Calculations on Rh_Zr in zirconium diboride (P6/mmm) (rich limits set by the pure elements or spontaneous vacancies, ignoring other compounds) with optB86b-vdW on r²SCAN geometries (remark: not checked against measurements; may not be converged with the cell's size) yield a solution energy (Zr-rich, Rh from bulk Rh) of 4.71 eV and a solution energy (B-rich, Rh from bulk Rh) of 1.55 eV.
With optB86b-vdW on r²SCAN geometries, we obtain for Ca_W in ditungsten carbide (P-31m) (rich limits set by the pure elements or spontaneous vacancies, ignoring other compounds) (remark: not checked against measurements) a solution energy (W-rich, Ca from bulk Ca) of 0.95 eV and a solution energy (C-rich, Ca from bulk Ca) of 0.88 eV.
Calculations on B bound to the Sc vacancy in AlSc (Pm-3m) (B next to 4 Al and 3 Sc, including the vacancy's formation, B taken from B2H6 with release of H2, removed Sc referred to the pure element) with PBEsol on rescaled r²SCAN geometries (remark: not checked against measurements; a site further from the vacancy may bind it more) yield a solution energy (without zero-point energy) of 2.69 eV and a solution energy (with zero-point energy from r2SCAN) of 2.32 eV.
With r2SCAN, we obtain for Mn on C's site in Mo2C (Pbcn) (rich limits set by the pure elements or spontaneous vacancies, ignoring other compounds) (remark: not checked against measurements) a solution energy (Mo-rich, Mn from bulk Mn) of 4.18 eV and a solution energy (C-rich, Mn from bulk Mn) of 4.68 eV.